Calculated properties

We ran r²SCAN with HSE06 band edges on zinc-site manganese in NaP2RbZn2 in P-3m1, no. 164 and found that its no. of unpaired electrons for defect charge 0 is 5. When a germanium monovacancy in AgGeInTe4 in I-4, no. 82 is calculated with r²SCAN+rVV10 with HSE06 band edges (remark: further charges may be stable), the no. of unpaired electrons for defect charge +2 is 0.00, the no. of unpaired electrons for defect charge 0 is 0.00, the no. of unpaired electrons for defect charge -1 is 1 and the no. of unpaired electrons for defect charge -3 is 1. We ran r²SCAN with HSE06 band edges on a sulfur monovacancy in cubic OSZr (remark: further charges may be stable) and found that its no. of unpaired electrons for defect charge +2 is 0.00, its no. of unpaired electrons for defect charge +1 is 1 and its no. of unpaired electrons for defect charge 0 is 0.00. When Fe on Zn's site in ZnSiSb2 in I-42d is calculated with r²SCAN+rVV10 with HSE06 band edges, the no. of unpaired electrons for defect charge 0 is 4 and the no. of unpaired electrons for defect charge -1 is 3. When a magnesium monovacancy in Cd2MgSe4Zn in I-4, no. 82 is calculated with r²SCAN+rVV10 with HSE06 band edges (remark: further charges may be stable), the no. of unpaired electrons for defect charge +2 is 0.00, the no. of unpaired electrons for defect charge -1 is 1 and the no. of unpaired electrons for defect charge -2 is 0.00. We ran r²SCAN+rVV10 with HSE06 band edges on a bismuth antisite on the copper site in emplectite BiCuS2 (remark: further charges may be stable) and found that its no. of unpaired electrons for defect charge +2 is 0.00, its no. of unpaired electrons for defect charge +1 is 1 and its no. of unpaired electrons for defect charge 0 is 0.00. When the oxygen self-interstitial in MgNa4O6Te in C2, no. 5 is calculated with r²SCAN with HSE06 band edges, the no. of unpaired electrons for defect charge +1 is 1 and the no. of unpaired electrons for defect charge 0 is 0.00. When the zinc self-interstitial in brannerite-type O6V2Zn in C2/m, no. 12 is calculated with r²SCAN with HSE06 band edges (remark: further charges may be stable), the no. of unpaired electrons for defect charge +2 is 0.00 and the no. of unpaired electrons for defect charge +1 is 1. When a selenium monovacancy in pyrite-type MgSe2 is calculated with r²SCAN with HSE06 band edges, the no. of unpaired electrons for defect charge 0 is 0.00, the no. of unpaired electrons for defect charge -1 is 1 and the no. of unpaired electrons for defect charge -2 is 0.00. We ran r²SCAN with HSE06 band edges on a sulfur antisite on the silicon site in Ag10S11Si3 in P-1, no. 2 (site multiplicity 2, Wyckoff letter i, coordinates 0.3, 0.51, 0.3) (remark: further charges may be stable) and found that its no. of unpaired electrons for defect charge 0 is 0.00, its no. of unpaired electrons for defect charge -1 is 1 and its no. of unpaired electrons for defect charge -2 is 0.00. We ran r²SCAN with HSE06 band edges on Mg on Ga's site in chalcopyrite AgGaS2 in I-42d (remark: further charges may be stable) and found that its no. of unpaired electrons for defect charge 0 is 1 and its no. of unpaired electrons for defect charge -1 is 0.00. When yttrium-site magnesium in FOY in Pnma, no. 62 is calculated with r²SCAN with HSE06 band edges (remark: further charges may be stable), the no. of unpaired electrons for defect charge 0 is 1 and the no. of unpaired electrons for defect charge -1 is 0.00.